Simulation summary

| formula | space group | method | result |
|---|---|---|---|
| La6Si2SbTe3 | C2/m | r2SCAN+rVV10 | La 5d electron count per atom (filled states) 2.0; centre of gravity of the occupied La 5d states with respect to the Fermi energy -2.44 eV; La 4f electron count per atom (filled states) 0.1; centre of gravity of the occupied La 4f states with respect to the Fermi energy -1.78 eV; Si 3p electron count per atom (filled states) 3.1; centre of gravity of the occupied Si 3p states with respect to the Fermi energy -1.20 eV |
| CsKNa2I4 | P2/m, no. 10 | r2SCAN shifted to the HSE06 gap+SOC | static refractive index n(0) 1.78; ion-clamped dielectric constant 3.18; n(589 nm) 1.83; long-wavelength refractive-index anisotropy 0.012; 589 nm birefringence 0.013; Abbe number Vd 24 |